Calculated properties

GGA-PBEsol gives ordered PtGe₀.₅Si₀.₅ (010) [P2₁/m, #11] (slab thickness = 3.6 Å) an electron work function of 4.84 eV.
PET-OMat-S (machine-learned potential) gives Cl substituting for S (next to 1 Mo and 2 W) in TaWMo2S8 [Pmm2] (1 in 16) (remark: doubtful: it includes the strain energy of another functional's geometry) an energy of substitution of 0.65 eV.
GGA-PBE gives a neutral missing Mg atom (VMg) in ordered Mg₀.₅Zn₀.₅O [Cmmm, #65] (32-atom simulation cell) a total magnetization of the cell of 2 μB and a largest on-site spin moment of 0.312 μB.
r²SCAN gives ordered InP₀.₈As₀.₂ (100) [I4̄m2, #119] (slab thickness = 8.5 Å) an IP of 5.37 eV.
GGA-PBE gives SnGe11 [P3m1] a calculated E_LUMO − E_HOMO of 0.000 eV.
GGA-PBEsol predicts that Al₆GaBP₈ [F4̄3m, #216] has a compression modulus of 91 GPa.
GGA-PBE gives S substituting for F in GaF3 [R-3c] (4.17% S) a calculated E_LUMO − E_HOMO of 1.459 eV.
PBE+D3 gives ordered Sn₀.₅Ge₀.₅O₂ (010) [Cmmm, #65] (slab thickness = 6.6 Å) a surface formation energy of 1.05 J m-2.
GGA-PBEsol gives the (100) surface of Au3In [Pmmn] (7.0 Å film) an electron work function of 4.81 eV.
GGA-PBE predicts that ordered Zr₀.₂₅Hf₀.₇₅O₂ (010) [Cmmm, #65] (slab thickness = 10.4 Å) has an IP of 6.94 eV.
r²SCAN gives a neutral Si-on-Sb antisite (SiSb) (next to 1 Si and 3 Zn) in ZnSiSb₂ [R3m, #160] (28-atom simulation cell) a DOS within ~0.4 eV of EF of 0.209 states/eV per atom.
GGA-PBE predicts that Ni₂PdSb₄ (001) [C2/m, #12] (slab thickness = 5.3 Å) has a DOS within ~0.2 eV of EF of 0.368 states/eV per atom.